Computed values

When an Ag_Sr center in orthorhombic Ca₂N₄SrW in Pmn2₁ (substitution level 1/4) is calculated with r²SCAN, the substitution energy E_sub is 4.95 eV.
We ran r²SCAN on a Hf_Sc center in tetragonal Rh₂ScZr in P4/mmm (substitution level 1/8) and found that its substitution energy E_sub is 0.41 eV.
When a Li_Ag center in trigonal silver fulminate (AgCNO) in R-3 (substitution level 1/6) is calculated with r²SCAN, the substitution energy E_sub is -2.44 eV.
We ran HSE06 on a Ga_Nb center in D022 NbPd₃ in I4/mmm (substitution level 1/9) and found that its substitution energy E_sub is -0.18 eV.
We ran r²SCAN on vanadium on the Te site (site 1 of 2) in tetragonal AgO₈Te₂Y in I-4 (substitution level 1/8) and found that its substitution energy E_sub is -4.66 eV.
We ran PBEsol+D3(BJ) on a Zn_Al center in orthorhombic AlAs₄Ga₂In in Amm2 (substitution level 1/4) (remark: doubtful: it includes the strain energy of another functional's geometry) and found that its substitution energy E_sub is 0.92 eV.
When a Bi_Te center in monoclinic O₃SrTe in P2₁/c (substitution level 1/8) is calculated with GGA-PBEsol, the substitution energy E_sub is 1.74 eV.
We ran PET-OMat-S (machine-learned potential) on a Zn_Au center in hexagonal AuBaCu in P-6m2 (substitution level 1/8) and found that its substitution energy E_sub is 0.89 eV.
We ran r2SCAN+SOC on a Br_S center (site 3 of 8) in trigonal NbS₈Sn₃ in P3m1 (substitution level 1/24) (remark: doubtful: it includes the strain energy of another functional's geometry) and found that its substitution energy E_sub is 0.30 eV.
We ran GGA-PBEsol on a Zn_Ni center in rhombohedral AuNi₂Sn₄ in R-3m (substitution level 1/8) (remark: doubtful) and found that its substitution energy E_sub is 0.97 eV.
When a Pd_Cu center (site 1 of 2) in enargite-type Cu₃PSe₄ (substitution level 1/12) is calculated with r2SCAN+D3(BJ) (remark: doubtful: it includes the strain energy of another functional's geometry), the substitution energy E_sub is 0.62 eV.
We ran HSE06 on a Zr_Ta center in tetragonal Mo₃Ta in P4/nmm (substitution level 1/8) and found that its substitution energy E_sub is 0.64 eV.
When a Te_I center in monoclinic BeI₄Zn in C2 (substitution level 1/24) is calculated with r2SCAN+D3(BJ), the substitution energy E_sub is 1.84 eV.
We ran r²SCAN on Pt substituting for Au (14-fold site) in Mg4Au3Cu in R-3m (1 in 12) and found that its substitution energy E_sub is -0.66 eV.
When a Sn_Ge center (7-fold site) in tetragonal Ge₃Ni₂Zr in I4/mmm (substitution level 1/12) is calculated with BEEF-vdW (remark: doubtful: it includes the strain energy of another functional's geometry), the substitution energy E_sub is 0.52 eV.
We ran GGA-PBEsol on Bi substituting for Sc (15-fold site) in Sc5Si3 in P63/mcm (1 in 20) and found that its substitution energy E_sub is 1.58 eV.